Simulation summary

- amorphous InGaZnO4 (cooled at 270 K/ps), Zn atom (neighbours O at 1.82, 1.90 and 2.18 Å; nearest metal Ga at 2.75 Å; 1.68 Å from the defect) at an O vacancy (charge +1; the missing O was bonded to 1 In, 1 Ga and 1 Zn; nearest metals Zn at 1.7 Å, Ga at 2.1 Å, In at 2.5 Å, Ga at 3.2 Å and Ga at 3.5 Å): r2SCAN meta-GGA (remark: a learned potential made the glass; this form is never the stable one in HSE06) net s spin on the atom (in its PAW sphere) 0.025 electrons, net p spin on the atom (in its PAW sphere) 0.044 electrons, net d spin on the atom (in its PAW sphere) 0.019 electrons